Computed values

Compound, Space group, System, Theory, Remark, Defect formation energy [eV]
Hf₂CN, "R3m, #160", "neutral C vacancy (V_C), 28-atom cell, from the pure elements", r2SCAN meta-GGA, -, 2.47
Si₃GeSn₂, "P3m1, #156", "neutral antisite Si on the Sn sublattice (Si_Sn) (site 4 of 4), 36-atom cell, from the pure elements", HSE06 hybrid DFT, doubtful: it includes the strain energy of another functional's geometry, -0.18
Sn₂Ge₂SSe₇, "Pm, #6", "neutral antisite Se on the Sn sublattice (Se_Sn) (next to 1 S and 5 Se), 24-atom cell, from the pure elements", HSE06+D3(BJ), doubtful: it includes the strain energy of another functional's geometry, 2.16
Ag₂CoAlF₇, "Imma, #74", "neutral Ag vacancy (V_Ag) (4-fold site), 44-atom cell, from the pure elements", r2SCAN+rVV10, doubtful: it includes the strain energy of another functional's geometry, 0.27
HfNiAl₅, "P4/mmm, #123", "neutral native Ni interstitial (Niᵢ), 28-atom cell, from the pure elements", PET-OMat-S (machine-learned potential), -, -0.77
Ba₃ScNb₂O₉, "P-3m1, #164", "neutral O vacancy (V_O) (next to 1 Nb and 1 Sc), 30-atom cell, from the pure elements", MACE-MPA-0 (machine-learned potential), -, 6.32
SrCa₂Au, "P4mm, #99", "neutral antisite Sr on the Ca sublattice (Sr_Ca) (next to 4 Au, 8 Ca and 1 Sr), 32-atom cell, from the pure elements", PET-OMat-S (machine-learned potential), -, 0.10
ScIrBi, "F-43m, #216", "neutral antisite Sc on the Ir sublattice (Sc_Ir), 24-atom cell, from the pure elements", MS0, doubtful: it includes the strain energy of another functional's geometry, 2.39
Ga₆N₅Sb, "Pm, #6", "neutral Ga vacancy (V_Ga) (site 4 of 6), 24-atom cell, from the pure elements", OFR2, doubtful: it includes the strain energy of another functional's geometry, 3.95
W₂Re₂SSe₇, "P1, #1", "neutral interstitial F atom (Fᵢ), 24-atom cell, from the pure elements", r2SCAN meta-GGA, doubtful: it includes the strain energy of another functional's geometry, -1.88
Pb2TiSnO6, R3, "neutral Pb vacancy (site 1 of 2), 30-atom cell, from the pure elements", DFT (PBEsol), -, 3.87
bismuth telluride, -, "neutral Bi vacancy (V_Bi) (6-fold site) in a sheet, 30-atom cell, Bi-rich", PET-OMat-S (machine-learned potential), -, 1.89
Zr3Ta2Ti3Si8, Pm, "neutral Ti vacancy (site 1 of 3), 32-atom cell, from the pure elements", r2SCAN meta-GGA, -, 2.59
SrLaGa₂, "P-1, #2", "neutral native Sr interstitial (Srᵢ), 32-atom cell, from the pure elements", PET-MAD-S 1.6 (machine-learned potential), -, 2.19
Ta₅MoN₆, "P31m, #157", "neutral N vacancy (V_N) (next to 5 Ta), 36-atom cell, from the pure elements", r2SCAN+SOC, doubtful: it includes the strain energy of another functional's geometry, 3.31
Ag₂CuSnSe₄, "I-4, #82", "neutral native Ag interstitial (Agᵢ), 32-atom cell, from the pure elements", PET-OMat-S (machine-learned potential), -, 0.26